Computed values

formula, space group, case, method, remark, result
monoclinic TiRhCl6 (titanium rhodium chloride), "C2, No. 5", "two-dimensional crystal, 2-layer stack", PBE+D3(BJ), -, total magnetic moment per atom 0.1 μB/atom
MgO, -, "(001) film, about 8 Å thick, with Ni for the outermost Mg", r2SCAN+rVV10, -, conduction band minimum below the vacuum level 3.7 eV
wurtzite AlP, P63mc, "(10-10) surface, 13.4 Å film", r2SCAN+rVV10, -, conduction band minimum below the vacuum level 3.9 eV
wurtzite AlN, P63mc, "neutral Al vacancy, 36-atom cell, Al-rich", SCAN, doubtful: it includes the strain energy of another functional's geometry, formation energy E_f 9.4 eV
rhombohedral Al5 As2 P3(11-20) surface, "R3m, No. 160", d_slab = 7.9 Å, PBE, -, ionization energy 5.7 eV
NaLaOSe, R3m, "(11-20) surface, 16.0 Å film", PBE+D3, doubtful: it includes the strain energy of another functional's geometry, γ_surf 0.7 J/m2
orthorhombic Br1 Cr1 O1, "Pmmn, No. 59", -, rev-vdW-DF2, -, largest single-site spin moment (m_max) 2.840 μB
cubic Ba2MnMoO6 (barium manganese molybdenum oxide), "Fm-3m, No. 225", "point defect N_{O}, doped with 16.7% nitrogen", PBEsol, -, a-axis lattice constant 8.064 Å; average distance from the dopant site to its 2 nearest neighbors 1.897 Å; change in average atomic volume 1.550 %
tetragonal HfZrN2 (hafnium zirconium nitride), "P4/mmm, No. 123", "point defect Ta_{Zr}, -0.8% biaxial strain in the (001) plane, 1/8 doping", PBEsol, doubtful, electronic DOS in a window of about ±0.4 eV centered on the Fermi energy 0.296 states/eV per atom
tetragonal intermetallic FeNi2(110) surface, "I4/mmm, No. 139", d_slab = 8.9 Å, LDA, doubtful: it includes the strain energy of another functional's geometry, γ_surf 2.9 J/m2
Ga3PAsSb, Cm, -, PBEsol, -, calculated electronic band gap 0.3 eV
FeB-type TiSi, Pnma, "(001) surface, 5.0 Å film", PBEsol, doubtful: it includes the strain energy of another functional's geometry, γ_surf 2.6 J/m2